Calculated properties

Within HSE06, the Σ19 (532)[-111] symmetric tilt grain boundary in diamond-cubic Si (remark: from thin grains and few k-points, so it can be tenths of an eV off) is found to have a calculated band gap of 1.46 eV, an energy of the highest occupied state relative to the bulk valence-band top of -0.11 eV and an energy of the lowest empty state relative to the bulk conduction-band edge of 0.22 eV.